DFT results

Q: What does TASK on r2SCAN geometries give for α-Ga2O3 (R-3c) with Hf at 3.12% of the Ga positions and a dopant density of 1.3 × 10²¹ /cm³ (periodic dopants in the neutral charge state, lattice vectors of the r2SCAN-relaxed undoped host, spin-orbit effects omitted) (remark: not checked against measurements)?
A: The centroid of the Hf d resonance in the conduction band with respect to the VBM is 7.04 eV, the bottom of the Hf d level in the conduction band, measured from the valence band maximum is 6.94 eV, the high-energy edge of the hafnium d level in the conduction band, measured from the top of the valence band is 7.16 eV, the Hf d-level occupancy (level in the CB) is 0.0 % and the Hf character of the Hf d level in the conduction band is 65 %.